crystal	functional	minimum Os distance at the step's foot [Å]	Bader partial charge at the base of the step [e]	Hirshfeld local magnetic moment magnitude at the bottom of the step [Bohr magnetons]
single Cu adatom at an A step (with a square microfacet) of Os(0001)	r2SCAN+rVV10	2.53	0.13	0.00